DFT (PBEsol) gives BaIr2Sn2 [I4/mmm] an enthalpy of formation of -0.39 eV atom⁻¹.
MACE-MPA-0 (machine-learned potential) gives Li2InAlS4 [I-4] an enthalpy of formation of -1.12 eV atom⁻¹.
optPBE-vdW predicts that CaZrTeO6 [P312] has an enthalpy of formation of -2.52 eV atom⁻¹.
PET-MAD-S 1.6 (machine-learned potential) predicts that Nb2Li4TlKS8 [Pm] has an enthalpy of formation of -1.26 eV atom⁻¹.
rev-vdW-DF2 gives Sn2Sc2Se5 [P-3m1] an enthalpy of formation of -1.10 eV atom⁻¹.
DFT-LDA gives Ru3AgCu2 intermetallic [P4/mmm] (remark: doubtful: it includes the strain energy of another functional's geometry) an enthalpy of formation of 0.54 eV atom⁻¹.
vdW-DF-C09 predicts that the titanium zirconium molybdenum carbide Ti4ZrMo3C4 [R3m] (remark: doubtful: it includes the strain energy of another functional's geometry) has an enthalpy of formation of -0.49 eV atom⁻¹.
BLYP predicts that LuAgSn intermetallic [P6_3mc] (remark: doubtful: it includes the strain energy of another functional's geometry) has an enthalpy of formation of -0.35 eV atom⁻¹.
DFT (PBEsol) gives CaGeTe2 [Pm] an enthalpy of formation of -0.84 eV atom⁻¹.
OFR2 gives ScCu4Al intermetallic [F-43m] an enthalpy of formation of -0.30 eV atom⁻¹.
r²SCAN+D3(BJ)-ATM gives CuAu [P6/mmm] an enthalpy of formation of 0.12 eV atom⁻¹. As measured, CuAu (CuAu I, P4/mmm) has a formation enthalpy of -17.9 kJ/mol (298 K).
rVV10 predicts that AsSe3S2F [P1] has an enthalpy of formation of -0.39 eV atom⁻¹.
HSE06 hybrid DFT predicts that ordered Nb2Ge0.5Si0.5N [P-6m2] (remark: doubtful: it includes the strain energy of another functional's geometry) has an enthalpy of formation of -0.75 eV atom⁻¹.
DFT (PBEsol) predicts that SrPt2Ag3 intermetallic [P6/mmm] has an enthalpy of formation of -0.27 eV atom⁻¹.
RPA@r²SCAN gives ordered Ba0.5Sr0.5NiO3 [Fm-3m] an enthalpy of formation of -1.65 eV atom⁻¹.
RPA@r²SCAN gives TiTa2Cr intermetallic [P4/mmm] an enthalpy of formation of 0.07 eV atom⁻¹.
BEEF-vdW gives Fe3PbSi2 [P-6m2] an enthalpy of formation of 0.17 eV atom⁻¹.
SCAN predicts that the strontium gold arsenide Sr2AuAs [R-3m] (remark: doubtful: it includes the strain energy of another functional's geometry) has an enthalpy of formation of -1.09 eV atom⁻¹.
DFT (PBEsol) predicts that TaRhCo [P63/mmc] has an enthalpy of formation of -0.40 eV atom⁻¹.
PET-OMat-S+D3(BJ) (machine-learned potential) gives ScCuSe2 [C2/m] an enthalpy of formation of -1.11 eV atom⁻¹.
HSE06 hybrid DFT gives Ti4CoAg [P4/mmm] an enthalpy of formation of -0.19 eV atom⁻¹.
HSE06 hybrid DFT predicts that TaW2Ti intermetallic [Imm2] has an enthalpy of formation of -0.04 eV atom⁻¹.
r2SCAN meta-GGA gives ordered Ba0.5Sr0.5CuP [P-3m1] an enthalpy of formation of -0.92 eV atom⁻¹.
r2SCAN meta-GGA gives the magnesium zinc oxide Mg2ZnO3 [Immm] an enthalpy of formation of -2.55 eV atom⁻¹.
HSE06 hybrid DFT predicts that Fe2YLaGe2Si4 [Amm2] has an enthalpy of formation of -0.31 eV atom⁻¹.
rev-vdW-DF2 predicts that Sn4PbSeTe4 [I4/mmm] has an enthalpy of formation of -0.39 eV atom⁻¹.
SCAN predicts that WZn2Ga intermetallic [P4/mmm] (remark: doubtful: it includes the strain energy of another functional's geometry) has an enthalpy of formation of 0.19 eV atom⁻¹.
HSE06 hybrid DFT gives TaW2Mo2C5 [P3m1] (remark: doubtful: it includes the strain energy of another functional's geometry) an enthalpy of formation of -0.21 eV atom⁻¹.
DFT-LDA gives Sn3GeSi2 [Imm2] an enthalpy of formation of 0.12 eV atom⁻¹.
DFT (PBEsol) predicts that the lithium iridium sulfide LiIrS2 [P-3m1] has an enthalpy of formation of -0.80 eV atom⁻¹.
HSE06 hybrid DFT predicts that CaMn2Sn2 intermetallic [I4/mmm] has an enthalpy of formation of -0.33 eV atom⁻¹.
RPA@r²SCAN gives YAgSSe [R3m] an enthalpy of formation of -1.50 eV atom⁻¹.